DFT results

Formula  Symmetry  System  Method  Near-Fermi-level density of states (DOS, window half-width ≈ 0.4 eV) [states/eV per atom]
Hf2Si  I4/mcm, #140  Ir_{Si} defect, 1 in 8  rSCAN  0.632